Simulation summary

r2SCAN with semicore states run on underdense amorphous InGaZnO4 of density 5.53 g/cm³, O atom (bonded to 1 In and 2 Zn at 1.84 to 2.11 Å), no defects, quench #3 (remark: such values missed their lab check; a learned potential made the glass) finished: oxygen-17 quadrupolar coupling C_Q = 4.27 MHz